According to rev-vdW-DF2, the reaction Zr(N(CH3)2)2* + H* → Zr(N(CH3)2)* + HN(CH3)2* on Al-terminated D023-ZrAl3(110) (remark: the saddle is only one stage's, and another may be higher; DFT didn't follow the whole path) has a Zr–N distance in the transition state, breaking bond of 3.10 Å, a transition-state N–H distance for the bond being formed of 1.03 Å, a rigid-slab imaginary frequency at the first-order saddle point, given as a positive number of 124 1/cm, a transition-state net Bader charge of the adsorbate of 0.64 e and a ZPE correction to the forward barrier of 0.16 eV.
At the r²SCAN with HSE06 band edges level, Au<sub>Ge</sub> in hexagonal germanium(IV) oxide (remark: such peaks were too low in GaN) shows a free-to-bound emission peak (radiative electron capture, initial q = 0) of 2.15 eV.
According to PBEsol ΔSCF on r²SCAN+rVV10 geometries, a Mo atom (in ClMoO2; bonded to 2 O and Cl, and to 2 O of the surface) of reacted MoO2Cl2 (split into ClMoO2 (on O and Zn) and Cl (on Zn)) on clean (10-10) surface of wurtzite ZnO (surface concentration Γ = 0.75 nm⁻²) (remark: not checked against measurements; other products may be lower; less sure, as electrons probably drifted into a level that the hole pulls down; less sure for a transition metal in a compound) has a Mo 3d5/2 core-level shift (CLS) referenced to Mo with 2 O and 2 Cl neighbors in the free MoO<sub>2</sub>Cl<sub>2</sub> molecule of -2.46 eV.
At the r²SCAN ΔSCF level, a Ga atom (with a share of the trapped electrons; neighbours O at 1.84, 1.89 and 1.94 Å; nearest metal Ga at 2.47 Å; 4.33 Å from the defect) at interstitial H (charge -1; as a hydroxyl; nearest metals Zn at 2.4 Å, Zn at 2.5 Å, Ga at 2.6 Å, Zn at 2.7 Å and Ga at 2.9 Å) in amorphous Ga-Zn oxide (Ga:Zn = 1:1) (remark: not checked against measurements; a learned potential made the glass; metals trap two of the electrons; without the cell's charged background, about 0.2 eV higher per unit of positive charge) shows a core-electron binding energy shift ΔCEBE of Ga 2p from the Ga mean in the defect-free film of -0.69 eV.
According to r2SCAN, the interstitial N-N pair in cobalt metal [No. 225] (pair at 2.61 Å in a cell of 108 lattice sites, bridged by 2 host atoms, 6 Co in the first shell of each N) has a V<sub>rel</sub>(pair) − ΣV_rel(isolated defects) of -0.5 Å^3, a largest displacement among the host lattice atoms of 0.16 Å, a Bader charge on N of -1.18 e and a closest N-Co contact of 1.85 Å.
At the r²SCAN+rVV10 on r²SCAN geometries level, an additional Ni atom in porous low-k organosilicate (SiCOH) containing two CH3 groups for every three Si (q = 0, average of the lowest-energy sites of the cells) (remark: not checked against measurements; the glass is a bond-switching model) shows a heat of solution relative to bulk Ni of 3.00 eV and an E<sub>sol</sub> vs. isolated Ni atom of -1.84 eV.
At the PBE0-D3(BJ)//ωB97X-D3(BJ) level, the gas-phase ligand-exchange reaction HfH<sub>3</sub>(CH<sub>3</sub>O) + AlH<sub>3</sub> → HfH<sub>4</sub> + AlH<sub>2</sub>(CH<sub>3</sub>O) (remark: not checked against measurements; the saddle lies below the separated products) shows a 298 K activation enthalpy for the singlet channel measured from the separated-reactant asymptote of -59.4 kJ mol⁻¹.
At the r2SCAN level, LiTaO3 [R3c] (LiNbO3-type structure, in biaxial tension in (0001), equal strains in the plane, free along its normal) (remark: the structure may change to another form before the highest stress; past the first instability in r2SCAN) shows a bond distance r_Li–O (bond with the largest elongation, ε<sub>biaxial</sub> = 23%) of 3.204 Å, a bond distance r_Li–O (bond with the largest elongation, ε<sub>biaxial</sub> = 23.5%) of 3.208 Å and a bond distance r_Li–O (bond with the largest elongation, ε<sub>biaxial</sub> = 24%) of 3.196 Å.
According to transition-state theory with Eckart tunneling on PBE0-D3(BJ)//ωB97X-D3(BJ), the gas-phase abstraction Ru(EtCp)2 + F → Ru(cyclo[C(CHCH3)CHCHCHCH])(EtCp) + HF (remark: not checked against measurements; in ωB97M-V at 300 °C it's limited by collisions, so only an upper bound; overstated, as the saddle lies below the reactants; another path may be far faster) has a log10(k<sub>∞</sub>/cm³ molecule⁻¹ s⁻¹) at 100 °C of -9.3, a log10(k<sub>∞</sub>/cm³ molecule⁻¹ s⁻¹) at 200 °C of -9.2, a log10(k<sub>∞</sub>/cm³ molecule⁻¹ s⁻¹) at 300 °C of -9.2 and a log10(k<sub>∞</sub>/cm³ molecule⁻¹ s⁻¹) at 400 °C of -9.2.
At the r²SCAN+rVV10//rev-vdW-DF2 level, CH<sub>2</sub>CH<sub>2</sub>OH on Cl-precovered Ru(0001) (5.9 Cl/nm²) (surface cell area 1.02 nm²) (remark: the same calculation in rev-vdW-DF2 missed its lab check on clean surfaces) shows a formation energy w.r.t. CH<sub>4</sub>(g) + H<sub>2</sub>O(g) + H<sub>2</sub>(g) of 1.40 eV and a shift in adsorption energy vs. the clean surface (positive if weaker) of 0.23 eV.
At the transition-state theory on HSE06-D3(BJ)//r²SCAN+rVV10 level, the reaction Si-N-H* + Ti(NMe2)4 → Si-N-Ti(NMe2)3* + HNMe2 (next cycle's ligand exchange; following N-H* + SiCl4 → N-SiCl3* + HCl and then N-SiCl3* + NH3 → N-SiCl2(NH2)* + HCl and then N-SiCl2(NH2)* + NH3 → N-SiCl(NH2)2* + HCl and then N-SiCl(NH2)2* + NH3 → N-Si(NH2)3* + HCl; the grafted Si is bonded to one NH of the surface) on β-phase Si<sub>3</sub>N<sub>4</sub>(0001) at coverages of 6.0 NH<sub>2</sub> nm⁻² and 6.0 NH nm⁻² (1.50 nm² supercell) (remark: r2SCAN+rVV10 missed its lab check on barriers) shows a decadic logarithm of the unimolecular rate constant (s⁻¹) for reaction of the adsorbed complex at 100 °C of 3.5, a decadic logarithm of the unimolecular rate constant (s⁻¹) for reaction of the adsorbed complex at 200 °C of 5.3, a decadic logarithm of the unimolecular rate constant (s⁻¹) for reaction of the adsorbed complex at 300 °C of 6.5 and a decadic logarithm of the unimolecular rate constant (s⁻¹) for reaction of the adsorbed complex at 400 °C of 7.3.
According to r2SCAN, the recoil ejection of SiH from the surface of Si<sub>0.5</sub>Ge<sub>0.5</sub> (100) (2×1) dimer-reconstructed surface, one H per dimer atom, with 0.8 extra O/nm² (kick along the outward normal to the group SiH as a whole, which has 1 Si-Si, 1 Si-Ge and 1 Si-O bonds to the surface and whose Si lies 1.38 Å below the highest atom, 1.22 nm² cell at 0 K) (remark: on a coarse k-mesh that may miss the band edges) has a calculated bandgap (E<sub>g</sub>) of the slab model before recoil momentum is imparted of 1.78 eV.
At the TASK on r²SCAN geometries level, InSb (F-43m) with Cd on 1.56% of the In sites (2.3×10²⁰ cm⁻³) (periodic array of neutral dopants, at the undoped r2SCAN+rVV10 lattice, no spin-orbit coupling) (remark: not checked against measurements) shows a VBM shift upon doping, with host-core alignment of 0.040 eV, a VBM spectral weight of 98 %, a Cd contribution to the valence band maximum of 0.8 %, a dopant-induced CB edge shift (host-core reference) of 0.036 eV, a fraction of spectral weight preserved at the conduction band edge of 99 % and a Cd-projected weight of the conduction-band edge of 0.5 %.
At the LAK on r²SCAN geometries level, an In atom (bonded to 5 O; 2.55 Å from the defect) at interstitial H (charge +1; as a hydroxyl; nearest metals In at 2.4 Å, In at 2.6 Å, In at 2.6 Å, In at 2.8 Å and In at 2.9 Å) in amorphous In-Ga oxide (In:Ga = 3:1) (remark: such values missed their lab check, which had only other elements; a learned potential made the glass) shows a ¹¹⁵In quadrupolar coupling constant C_Q of -196 MHz.
At the PBEsol level, atomic fluorine adsorbed on the (110) surface of nickel monoaluminide [No. 221] (surface: vicinal (5 4 -1), unreconstructed, step direction: [1-11], terrace width: 10.5 Å, coverage: 1 F per 9.9 Å of step, site: terrace center, Al neighbors: 1 (terrace)) (remark: converged only to about 0.04 eV) shows a work function change relative to the clean surface of 0.45 eV.
According to ωB97M-V/SMD//B3LYP-D4, aqueous Y-O scission with HF as the etching species (YCl<sub>2</sub>(H<sub>2</sub>O)-OY(OH)<sub>2</sub>(H<sub>2</sub>O) cluster for Y<sub>2</sub>O<sub>3</sub>) (microsolvated by 3 extra waters, 1 mol/L etchant, metal binds the entering ligand first) (remark: this method missed its lab check; the change with temperature is unreliable; another path, with a much lower barrier, may be taken instead; the metal has fewer neighbors than in many solids, so may react far more easily than its film; the metal may hold too few waters; ωB97M-V's barriers on metals are below measured ones; forms with a further bridge, which can be much lower, were left out) has a ΔG‡(80 °C, largest rise from reactants or any earlier minimum) of 56.1 kJ mol⁻¹ and a log10 of the per-bond transition state theory rate in s⁻¹ at 80 °C in 1 M etchant of 4.6.